PBE+U predicts that Sr6V3FeO14 (space group Amm2) has a lattice constant a of 5.560 Å, a cell length b of 5.535 Å and a cell parameter along the c axis of 20.38 Å. HSE06 gives PbRu2NbO6 (space group No. 123) a calculated band gap of 0.0 eV. HSE06@PBE predicts that SnSiO4 (space group No. 65) (+6.75% shear strain between [100] and [010]) has a calculated band gap of 4.1 eV. PBE gives Hf2Zr2CN3 (space group No. 166) (-1.5% biaxial strain in the (0001) plane) a lattice constant a of 3.202 Å, a cell parameter along the c axis of 32.23 Å, a crystal density of 10.33 g/cc, a mean nearest-neighbour distance of 2.259 Å, a shortest bond length from C to its first coordination sphere of 2.279 Å and a distance from carbon to the furthest atom in its first coordination sphere of 2.279 Å. PBEsol predicts that ErNb (space group P-6m2) has an atomic volume of 21 A^3/atom. PBE predicts that Hf2Ni3Si4 (space group Cmce) has a lattice constant a of 5.191 Å, a cell length b of 13.68 Å, a cell parameter along the c axis of 6.879 Å, a crystal density of 8.774 g/cc, a mean nearest-neighbour distance of 2.422 Å and a shortest bond length from Si to its first coordination sphere of 2.294 Å. r2SCAN gives B33 ZrNi (space group No. 63) (-1.6% biaxial strain in the (001) plane) a mean density of states in a window of roughly ±0.2 eV centred on EF of 0.568 states/eV per atom, an average vF of 3.407 10⁵ m/s, an energy difference ΔE with respect to the unstrained lattice of 4.899 meV/atom and an average in-plane stress (σxx + σyy)/2 (tensile > 0) of -2.830 GPa. LDA gives nickel (space group No. 229) (remark: doubtful: it includes the strain energy of another functional's geometry) an energy relative to the face-centred cubic (fcc) structure of 108.0 meV/atom. SevenNet-0+D3(BJ) (machine-learned potential) predicts that Cd5S4Se (space group Imm2) has an E_form of -0.7 eV/atom. PBEsol+SOC predicts that NaMgAs (space group P4/nmm) has a calculated direct band gap of 0.910 eV. PBE predicts that Bi2AlFeO6 (space group No. 146) (remark: doubtful) has a mh* (harmonic average over directions) of 5.545 mₑ. PBE gives HfTaV4 (space group No. 166) (-4.5% biaxial strain in the (11-20) plane) (remark: doubtful) a mean density of states in a window of roughly ±0.4 eV centred on EF of 1.319 states/eV per atom.